interstitial O near the interfaces of the HfO2/SiO2 stack on Si(001), 1.6 Å into the amorphous HfO2 from interface 2, the first interface of SiO2 with HfO2, bonded to 4 Hf at charge -2; r2SCAN (remark: one site in one model; shallow levels aren't counted); charge state of lowest formation energy over the whole Si band gap -2 e